DFT results

Q: What does r2SCAN+rVV10 give for GeTe (#166)?
A: The theoretical excess of a free layer's least direct gap over its band gap is 0.41 eV, the depth of a free layer's highest filled level below the vacuum's is 5.49 eV, the step in the vacuum level across a free layer is 0.06 eV, the theoretical excess of a free layer's band gap over the crystal's is 2.02 eV and the net moment of a free layer is 0 μB per nm².